Computed values

Sc substituting for Al paired with O substituting for N at the 180° domain wall on (11-20) in wurtzite AlN, the armchair inversion boundary, charge +1, defect at (0.333, 0.667, 0) and (0.333, 0.667, -0.5) of the non-polar parent's cell, one defect per 107 Å² of wall, wall moving held flat; PBEsol on r²SCAN+rVV10 geometries (remark: not checked against measurements; uncorrected for its images' field, which can attract the wall); energy barrier for the DW to step through the point defect, easy direction of motion: 1.521 eV; energy barrier for the domain wall to step through the defect in the harder direction: 1.666 eV; largest overall uphill energy for the domain wall to get past the defect, easier of the two directions: 2.000 eV; overall energy barrier for the domain wall to pass the defect, harder direction: 2.234 eV
third transition state in the aqueous cleavage of the Si-O bond of Si(OH)3-OGe(OH)3 (a cluster model of SiGe's oxide) by HF2⁻, 3 further explicit waters, etchant at 1 mol/L, associative path; at this point: Si-O breaks; ωB97M-V/SMD//B3LYP-D4; Si-O Wiberg bond order (bond to the leaving group): 0.24; partial charge on the central Si from IAO population analysis: 1.94 e; leaving O atom charge (IAO): -0.83 e
gas-phase dissociation SiMe2(OMe)2 → SiMe(OMe)2 + CH3; PBE0-D3(BJ)//ωB97X-D3(BJ) (remark: not checked against measurements); bond dissociation energy at 0 K: 3.91 eV
gas-phase reaction Cd(NEt2)2 → CdH(NEt2) + EtN=CHMe; PBE0-D3(BJ); magnitude of the imaginary vibrational frequency at the first-order saddle point: 842 cm-1; r‡(C···H), breaking: 1.530 Å; r‡(Cd···N), breaking: 2.292 Å; Cd-H distance of the forming bond at the TS: 1.875 Å
the gas-phase ion-pair formation e⁻ + ZrCl3(O2CH) → ZrCl2(O2CH)⁺ + Cl⁻ + e⁻; ωB97M-V//ωB97X-D3(BJ) (remark: not checked against measurements); thermochemical threshold at 0 K: 8.14 eV
amorphous In-Ga-Zn oxide (In:Ga:Zn = 2:1:1), In atom (bonded to 5 O at 2.06 to 2.35 Å), defect-free, quenched sample 4; r2SCAN (remark: such values missed their lab check, which had only other elements; a learned potential made the glass); ¹¹⁵In NMR quadrupolar coupling parameter C_Q: -285 MHz; electric field gradient asymmetry parameter: 0.55
gas-phase dissociative electron attachment e⁻ + AlF3(SMe2) → AlF2(SMe2) + F⁻; B2GP-PLYP-D3(BJ)//ωB97X-D3(BJ) (remark: not checked against measurements); thermochemical threshold at 0 K: 3.65 eV
HfZrO4 [Pc], N on O's site, polar orthorhombic phase, Hf and Zr in alternate (001) planes, charge +3, on the O site with 2 Zr at 2.04 to 2.16 Å and 1 Hf at 2.13 Å; r2SCAN (remark: such values missed their lab check); O 1s binding energy shift relative to defect-free bulk in the initial-state approximation (single atom 5.0 Å from the defect centre): 0.65 eV
reaction Rh(C2H4)2(Cp)* → Rh(C2H4)2* + (Cp)* on Rh(111) precovered with 12.7 H per nm², 1.57 nm² cell; optB88-vdW//rev-vdW-DF2 (remark: the same calculation in rev-vdW-DF2 missed its lab check on clean surfaces' barriers; the clean surface's value is doubtful; DFT didn't follow the whole path; the saddle is mainly another motion than the bond's breaking); transition-state energy relative to that on the clean surface, both referenced to the gas phase: 0.27 eV
elementary step AlH3I* + TiI3* → TiHI3* + AlH2I* on Al-terminated Al3Ti(110); RPBE//rev-vdW-DF2 (remark: this method puts whole depositions too far uphill); ΔE of reaction with adsorbates at infinite separation: -0.42 eV
aqueous conversion of [Co(C3H4N2)2(H2O)4]²⁺ (octahedral, quartet, ligand bound by 2 ring N, protonated at ring N ×2) to [Co(C3H4N2)2(H2O)3]²⁺ (trigonal bipyramidal, quartet, ligand bound by 2 ring N, protonated at ring N ×2), balanced by liquid water; ligand, in any protonation state: imidazole; LC-ωPBE-D3(BJ)/SMD//B3LYP-D4 with no outer waters (remark: not checked against measurements); standard Gibbs energy change at 25 °C: 11.0 kJ mol⁻¹
pristine Co(0001), surface Co atom (bonded to 9 Co, and to Cl of the adsorbate; 0.1 Å above the adsorbate-free surface's top heavy atom; one of 6 alike) beside reacted MoCl5 (split into Cl4Mo (on Co) and Cl (on Co)), coverage 1.19 per nm²; RPBE ΔSCF on r²SCAN+rVV10 geometries (remark: its lab check passed, but had no case like this; its calibration, in a metal, may not carry over; other products may be lower; about the mean of a spin-split line); binding energy Eb of the cobalt 2p3/2 level with respect to the Fermi energy after calibration to one experimental line: 778.06 eV
AlHF2* → AlF2* + H* on Al/Ir-terminated IrAl(110); harmonic transition-state theory on rev-vdW-DF2 (remark: this method missed its lab check on barriers; a bond is so stretched that an adsorbate may be little more than its pieces); log10(kf/s⁻¹) at 200 °C: 11.7; log10(kf/s⁻¹) at 300 °C: 12.0; log10(kf/s⁻¹) at 400 °C: 12.2
pristine Ru(0001), surface Ru atom (bonded to H and 9 Ru, and to C of the adsorbate; 0.1 Å above the adsorbate-free surface's top heavy atom; one of 3 alike) beside reacted Mo(C6H6)2 (split into C12H10Mo (on Ru) and 2 × H (on Ru)), coverage 0.99 per nm²; r²SCAN ΔSCF on r²SCAN+rVV10 geometries (remark: its lab check passed, but had no case like this; other products may be lower); binding energy Eb of the ruthenium 3d5/2 level with respect to the Fermi energy after calibration to one experimental line: 279.82 eV; Ru 3d5/2 core-level shift with respect to the substrate line: -0.17 eV; Ru 3d5/2 BE shift from the substrate line (initial-state part only): -0.19 eV; final-state component of the Ru 3d5/2 CLS (referenced to the substrate line): 0.02 eV
pristine W(110), Mo atom (in ClMoO2; bonded to 2 O and Cl, and to W of the surface) of the adsorbed product of the step MoO2Cl2 → MoO2Cl* + Cl*, coverage 0.88 per nm²; r²SCAN on r²SCAN+rVV10 geometries (remark: the product may have lower forms); atoms-in-molecules (AIM) charge on Mo in the ground state: 1.30 e; Bader charge of Mo with the core hole (hole charge included): 0.89 e; ΔN_Bader of the adsorbate (core-hole state minus ground state, overestimates charge transfer): 1.24
tetragonal (P42/nmc) Hf0.25Zr0.75O2 with uncompensated vacancies on 4.69% of the O sites, stress-free, one quasi-random Zr24Hf8O61 cell; PBEsol (remark: not checked against measurements); calculated bandgap energy (counting any defect levels): 0.74 eV